Simulation summary

When the Y_Zr–V_O pair in ordered Hf₀.₅Zr₀.₅O₂ in Pc (at an O site coordinated by 1 Hf and 2 Zr (mean distance 2.11 Å), magnetic moment 0 μB in charge state -1 and 1 μB in charge state -2, metastable configuration in charge state -1) is calculated with DFT (r2SCAN) (remark: one charge is never the lowest (negative U); the pair isn't bound at some charges; the host also self-traps holes; such energies were too low in their lab check), the vertical emission energy if radiative (hole capture at charge -2) is 3.66 eV.